Calculated properties

At the HSE06+D3 level, H6O2ICl in R3m, #160 shows a highest zone-centre vibration of the computed cell of 3096 cm⁻¹ and an energy of mixing from H3OI and H3OCl in the R3m structure of 7.599 meV/atom. At the PET-OMat-S (machine-learned potential) level, the In-Bi-Pt compound In6BiPt3 in Cm, #8 shows a highest zone-centre vibration of the computed cell of 198.8 cm⁻¹. According to PBEsol, chalcopyrite cadmium germanium arsenide has a highest zone-centre vibration of the computed cell of 258.5 cm⁻¹. According to rVV10, NbVS5 in P21/m has a highest zone-centre vibration of the computed cell of 505.9 cm⁻¹ and an energy of mixing from V2S5 and Nb2S5 in the P21/m structure of 15.03 meV/atom. According to HSE06, Ba2SrCaSe4 in Cmmm has a highest zone-centre vibration of the computed cell of 172.7 cm⁻¹ and an energy of mixing from Ba3CaSe4 and Sr3CaSe4 in the Cmmm structure of 31.94 meV/atom. According to HSE06, HfZrN2Se in C2/m, #12 has a highest zone-centre vibration of the computed cell of 691.2 cm⁻¹ and an energy of mixing from Hf2N2Se and Zr2N2Se in the P-3m1 structure of 0.217 meV/atom. According to r²SCAN, Zn4HfSn3O12 (zinc hafnium tin oxide) in P-1, #2 has a highest zone-centre vibration of the computed cell of 734.1 cm⁻¹. At the HSE06 level, SrO2 in Pna21 shows a highest zone-centre vibration of the computed cell of 942.4 cm⁻¹. At the r²SCAN level, AlInGa2As3Sb in Amm2 shows a highest zone-centre vibration of the computed cell of 323.7 cm⁻¹ and an energy of mixing from In2Ga2As3Sb and Al2Ga2As3Sb in the Amm2 structure of 27.64 meV/atom. According to HSE06, Cs2SrMnI4Br2 in I4/mmm, #139 has a highest zone-centre vibration of the computed cell of 180.0 cm⁻¹ and a largest spin moment on one atom of 4.642 μB. According to r²SCAN, cubic perovskite barium zirconate has a highest zone-centre vibration of the computed cell of 800.4 cm⁻¹. According to r²SCAN, Na2LiO3 (sodium lithium oxide) in Cm, #8 has a highest zone-centre vibration of the computed cell of 882.7 cm⁻¹.